Compound; System; Functional; Remark; Result
clean MgO(100) surface; etch step HF(g) → F (on 1 Mg) + H (on 1 O) (HF splitting its H-F bond, starting over Mg and O), computational cell spanning 1.41 nm² in the surface plane; r2SCAN+rVV10; charges from the smooth valence density; total Bader charge of the atoms that came from the gas (with the products adsorbed) -0.17 e
α-quartz SiO₂(0001) slab at a geminal hydroxyl coverage of 9.7 OH/nm²; etch step (*O)2SiF2 + Cl2(g) → (*O)SiClF2 + *OCl (Cl2 breaking the Si-O back bond), computational cell spanning 1.44 nm² in the surface plane; r2SCAN+rVV10; "a ligand bridges two atoms, which the equation doesn't show; charges from the smooth valence density"; total Bader charge of the atoms that came from the gas (with the products adsorbed) -0.47 e
β-Si₃N₄(0001) with a mixed termination of 6.0 NH₂ nm⁻² and 6.0 NH nm⁻²; "etch step (*N)2SiF2 + HCOOH(g) → (*N)SiF2(OCHO) + *NH (HCOOH breaking the Si-N back bond; once the site has reacted with 1 HF; the site also has a dative bond to *NH2), computational cell spanning 1.50 nm² in the surface plane"; r2SCAN+rVV10; charges from the smooth valence density; total Bader charge of the atoms that came from the gas (at the transition state) -0.13 e
fluorinated wurtzite ZnO(0001), with 5.6 bridging F per nm²; etch step *ZnF + HCl(g) → *ZnF-Cl + H (on 1 F) (HCl splitting its H-Cl bond), initial bonds (Å) of one O at the site: Zn 1.94, Zn 2.01, Zn 2.04, Zn 2.05, cell area (nm²): 1.08; r2SCAN+rVV10; "the polar slab has an unscreened field; charges from the smooth valence density"; total Bader charge of the atoms that came from the gas (with the products adsorbed) 0.11 e
fluorinated monoclinic ZrO2(-111), with 18.0 F per nm²; etch step HBr(g) → Br (on 1 Zr) + H (on 1 O) (HBr splitting its H-Br bond, starting over Zr and O), computational cell spanning 1.33 nm² in the surface plane; r2SCAN+rVV10; "a surface atom is also pulled from its site; the surface is metastable, as it has a lower form; charges from the smooth valence density"; total Bader charge of the atoms that came from the gas (with the products adsorbed) 0.23 e